Simulation summary

formula	symmetry	functional	enthalpy of formation [eV atom⁻¹]
Ga2Al2P3Sb	Pm, monoclinic	LDA	-0.41